{"compound": "a single S adatom on Rh(110)", "method": "GGA-PBEsol", "remark": "the same calculation in r2SCAN+rVV10 missed its lab check on barriers", "lowest hopping diffusion barrier [eV]": 0.440, "Ea for hopping along the second-fastest diffusion direction [eV]": 0.765}
{"compound": "lone Cu adatom on the W-alloyed Al(111) surface, with W in 25% of top-layer sites", "method": "RPBE", "remark": "not checked against measurements; the adatom is metastable, as it's lower once it enters or rearranges the surface; the added element's arrangement is assumed", "lowest hopping diffusion barrier [eV]": 0.341, "activation barrier for atomic exchange between the adatom and the surface layer [eV]": 0.195}